DFT results

At the PBEsol level, the Si adatom on Ni/Si-terminated δ-Ni2Si(001) (bulk-truncated surface, most stable termination) (remark: the same calculation in r2SCAN missed its lab check on pure metals' adatoms; its lowest form is Si on Ni's site plus Ni adatom; this ideal face wouldn't be stable in equilibrium) shows an ETS − E(unreconstructed defect) for migration across [010] of 0.77 eV.